DFT results

r²SCAN predicts that an AlCu(010) slab (P21/m) (6.0-Å-thick slab) has a surface energy of 1.5 J/m².